DFT results

formula & symmetry & case & theory & remark & result \\
\hline
gas-phase reaction Si(CH$_3$)$_3$(N(CH$_3$)$_2$) + PH$_3$ → CH$_3$N(CH$_3$)Si(CH$_3$)$_2$PH$_2$ + CH$_4$ & - & - & transition-state theory with Eckart tunneling on ωB97M-V//ωB97X-D3(BJ) & this method missed its lab check on rates & log10 of the ratio of reaction rate to collision rate at 100 °C in the high-pressure limit -42.7; log10 of the ratio of reaction rate to collision rate at 200 °C in the high-pressure limit -34.8; log10 of the ratio of reaction rate to collision rate at 300 °C in the high-pressure limit -29.6; log10 of the ratio of reaction rate to collision rate at 400 °C in the high-pressure limit -25.9 \\
α-cristobalite SiO2(101) with 4.9 single silanols per nm² & - & band of the symmetric Si-N stretch of N bonded to two C and Si (mixed with the Si-C stretch of CH3 bonded to Si; symmetric N-C stretch of CH3 bonded to N; one mode per cell) at the reacting site after the step O-H* + SiMe2(NMe2)2 → O-SiMe(NMe2)2* + CH4, 1.6 nm² cell & rev-vdW-DF2 & the product may have lower forms & d$_{avg}$ of the bonds involved in the stretching mode 1.752 Å \\
tetragonal SrTiO3 & I4/mcm & Ag on Ti's site, net spin 2 μB at charge -1 and 1 μB at charge -2 & HISS & depends on the cell's size; may include a distortion of the host itself; such values missed their lab check & classical (Franck-Condon) emission energy for radiative electron capture at charge -1 1.07 eV; vertical photoionization energy for electron emission from charge state -2 3.34 eV; vertical emission energy for recombination of a valence band hole with the defect in charge state -2 0.72 eV; vertical photoionization energy for hole emission from charge state -1 2.99 eV \\
clean Pd(111) surface & - & surface Pd atom (bonded to 9 Pd, and to N of the adsorbate; 0.2 Å above the adsorbate-free surface's top heavy atom) beside reacted NF3 (split into F2N (on Pd) and F (on Pd)), 0.95 nm⁻² coverage & PBEsol ΔSCF on r2SCAN+rVV10 geometries & its lab check passed, but had no case like this; other products may be lower & E$_B$(Pd 3d5/2) (E$_F$ = 0, calibrated to one experimental line) 336.08 eV; palladium 3d5/2 core-electron binding energy shift (ΔCEBE) from the same level in the substrate 0.99 eV \\